Computed values

orthorhombic Zr$_{6}$Co$_{2}$Zn (Immm, #71) by DFT-r2SCAN → states at the Fermi level per eV per atom of its element (Zr 4d) 1.08, states at the Fermi level per eV per atom of its element (Co 3d) 0.58, states at the Fermi level per eV per atom of its element (Zn 3d) 0.022
monoclinic GdIn$_{3}$S$_{6}$ (P2$_{1}$/m, #11) by r²SCAN shifted to the HSE06 gap → computed onset above band gap 0.29 eV, onset of direct absorption at 10 per μm 3.00 eV, direct absorption at 589 nm 0.00 per μm, efficiency of an ideal solar cell 0.5 μm thick by direct absorption 15.8 %